* SrScO(AsO4) [C2/c, monoclinic]: DFT (r2SCAN) (remark: without LO-TO splitting) top zone-centre optical mode 859 cm⁻¹